With r²SCAN+rVV10, we obtain for an MFM capacitor at V = 0 (film: Pca21 Hf$_{0.5}$Zr$_{0.5}$O$_2$ (001), both electrodes: W (110)) (8 cation planes thick, ordered alloy, bcc W strained to fit the film, abrupt single-domain model, polarization counted from cubic fluorite, with 1/2 N added for each outermost cation at its top interface, polarized toward the top interface, planes counted from the interface that the polarization points away from) (remark: not checked against measurements) a mean cation Bader charge q$_{Bader}$ in cation plane 7 of 2.67 e and a mean cation Bader charge q$_{Bader}$ in cation plane 8 of 2.44 e.